Q: What does LAK on r²SCAN geometries give for an O atom (bonded to 2 In and 2 Zn; 3.09 Å from the defect) at an O vacancy (charge +2; the missing O was bonded to 1 In and 3 Zn; nearest metals In at 2.0 Å, Zn at 2.4 Å, Zn at 2.4 Å, Zn at 2.5 Å and Zn at 3.1 Å) in amorphous In-Ga-Zn oxide (In:Ga:Zn = 1:1:4) (remark: such values missed their lab check; a learned potential made the glass)?
A: The oxygen-17 quadrupolar coupling C_Q is 2.10 MHz.

Task: estimate the B2GP-PLYP-D3(BJ)//ωB97X-D3(BJ) result for the gas-phase dissociative ionization e⁻ + FeCpEt(CO) → FeEt(CO) + Cp⁺ + 2 e⁻ (remark: not checked against measurements; a ground state's spin is unsure; spin-contaminated).
Answer: 0 K thermochemical limit for the reaction 11.79 eV

Q: What does HSE06 ΔSCF on r²SCAN geometries give for a Ga atom (with a share of the trapped electrons; neighbours O at 1.85, 1.96 and 1.98 Å; nearest metal Zn at 2.46 Å; 2.91 Å from the defect) at an O vacancy holding one H (charge -1; as H on metal; the missing O was bonded to 2 In and 1 Ga; nearest metals In at 1.9 Å, In at 2.1 Å, Ga at 2.9 Å, In at 3.1 Å and Ga at 3.2 Å) in amorphous In-Ga-Zn-O (In:Ga:Zn = 4:2:3) (remark: not checked against measurements; a learned potential made the glass; it may ionize in a larger cell; metals trap two of the electrons, and in HSE06 such forms are almost never as stable as charge +1; includes a lasting rearrangement of the glass; without the cell's charged background, about 0.2 eV higher per unit of positive charge)?
A: The Ga 2p XPS binding energy shift vs. the mean over Ga atoms in the defect-free film is -0.65 eV.

Q: What does B3LYP-D4/C-PCM give for the first transition state in the aqueous cleavage of the Si-O bond of Si(OH)-O at a corner of the cube Si8O12, whose other corners bear H (a cluster model of SiO2) by OH⁻ (3 further explicit waters, etchant at 1 mol/L, associative path; at this point: Si-O forms and H transfer)?
A: The interatomic distance r(Si-O) for the bond to the departing group is 1.634 angstrom, the modulus of the imaginary frequency ω_i is 198 cm^-1, the incipient Si–O bond length is 2.437 angstrom and the ∠(forming bond, bond to LG) is 79 degrees.

Task: estimate the transition-state theory on r²SCAN+rVV10 result for the reaction Si-CH3 + H2O → Si-OH + CH4 of one molecule with one Si-CH3 bond in carbon-doped oxide (SiCOH) with one CH3 for every three Si (amorphous Si30C10O55H30 model) (one site picked for a low-lying product, d(Si–C) = 1.83 Å, attacked Si bound to 3 O + 1 C, leaving C to 3 H + 1 Si, ∠Si–C–X = 109°, 112°, 113°) (remark: not checked against measurements; the glass is a bond-switching model; no tunnelling or back reaction).
Answer: log10 of the attempt frequency in s⁻¹ at 25 °C, including the zero-point energy factor 14.8, common logarithm of the rate constant in s⁻¹ at T = 400 °C, given a molecule neighboring the bond 1.9, log10 per-bond rate (s⁻¹, equilibrated with 1 bar of gas, 400 °C) -5.9, log10 of the attempt frequency in s⁻¹ at 400 °C, including the zero-point energy factor 13.5, common logarithm of the rate constant in s⁻¹ at T = 900 °C, given a molecule neighboring the bond 6.5 and log10 per-bond rate (s⁻¹, equilibrated with 1 bar of gas, 900 °C) -1.2

Task: estimate the optB88-vdW//r²SCAN+rVV10 result for the reaction O-H* + HfI4 → O-HfI3* + HI on β-Si3N4(0001) surface terminated with 6.0 OH nm⁻² and 6.0 NH nm⁻² (in-plane cell area 1.50 nm²) (remark: r2SCAN+rVV10 missed its lab check on barriers; a lower path may exist; the slab has a lower form).
Answer: apparent barrier (transition state vs. separated reactants) -0.01 eV

Task: estimate the optB88-vdW//r²SCAN+rVV10 result for the reaction C2H5O* + H2 → C2H6O + H* at a full inhibitor layer of iodoethane (bound by EtI + H* → C2H5* + HI; 4.5 per nm²) on amorphous Al2O3 surface with an OH density of 7.2 nm⁻² (in-plane cell area 1.11 nm²) (remark: r2SCAN+rVV10 missed its lab check on layers' densities and losses; a lower path may exist; one patch of a glass that a learned potential made; the slab has a lower form).
Answer: surface reaction barrier starting from the adsorbed state 1.76 eV and apparent barrier (transition state vs. separated reactants) 1.59 eV

Q: What does HSE06 give for interstitial O in amorphous InGaZnO4 of low density (5.53 g/cm³) (at a site where it rests at charge 0 as a peroxide ion, with O bonded to Zn at 2.06 Å, Ga at 2.23 Å, In at 2.43 Å, and O bonded to Zn at 2.03 Å, In at 2.19 Å) (remark: a learned potential made the glass; not checked against measurements, and a related check on crystals missed; one site in one model)?
A: The ε(0/-2) − E_v is 1.76 eV.

Task: estimate the r²SCAN with semicore states result for an O atom (bonded to 1 In, 1 Ga and 2 Zn at 1.94 to 2.14 Å) in amorphous In-Ga-Zn oxide (In:Ga:Zn = 1:1:2) (defect-free, quenched sample 5) (remark: such values missed their lab check; a learned potential made the glass).
Answer: oxygen-17 quadrupolar coupling C_Q 2.85 MHz

Q: What does r2SCAN give for an In atom (neighbours O at 2.08, 2.09, 2.18, 2.27, 2.27 and 2.27 Å; H at 2.35 Å; nearest metal In at 3.16 Å; 2.35 Å from the defect) at interstitial H (charge 0; as H on metal; nearest metals In at 2.3 Å, Ga at 2.3 Å, In at 2.4 Å, Ga at 2.4 Å and Ga at 2.9 Å) in amorphous In-Ga-Zn-O (In:Ga:Zn = 2:2:1) (remark: a learned potential made the glass; this form is never the stable one in HSE06)?
A: The s contribution to the local spin moment in the PAW sphere is -0.005 electrons, the p-projected spin density integrated over the atomic PAW sphere is -0.004 electrons and the d component of the site-projected spin magnetisation (PAW sphere) is 0.003 electrons.

Task: estimate the HSE06 (partly with r²SCAN force constants) + T-matrix and Boltzmann transport result for interstitial O in zinc-blende BP [F-43m] (neutral, 1e20 defects/cm³) (remark: the same calculation in r2SCAN missed its lab check; from a small supercell, whose images affect the defect strongly).
Answer: mean phonon-defect scattering rate τ⁻¹ at 1.5 THz from the force-constant perturbation V_K alone 0.0054 ns⁻¹, mean phonon-defect scattering rate τ⁻¹ at 2 THz from the force-constant perturbation V_K alone 0.018 ns⁻¹, mean phonon-defect scattering rate τ⁻¹ at 3 THz from the force-constant perturbation V_K alone 0.12 ns⁻¹, mean phonon-defect scattering rate τ⁻¹ at 4 THz from the force-constant perturbation V_K alone 0.67 ns⁻¹, mean phonon-defect scattering rate τ⁻¹ at 6 THz from the force-constant perturbation V_K alone 53 ns⁻¹ and mean phonon-defect scattering rate τ⁻¹ at 8 THz from the force-constant perturbation V_K alone 62 ns⁻¹

Task: estimate the r²SCAN+rVV10 result for the reaction [C6H5N]H* + SiH3(NiPr2) → [C6H5N]SiH3* + HNiPr2 (SiH3(NiPr2) = (diisopropylamino)silane) at a full inhibitor layer of aniline (bound by aniline → C6H6N* + ½ H2; 2.6 per nm²) on clean Mo(110) (in-plane cell area 1.54 nm²) (remark: not checked against measurements; an unconfirmed saddle).
Answer: apparent barrier (transition state vs. separated reactants) 1.13 eV and surface reaction barrier starting from the adsorbed state 1.73 eV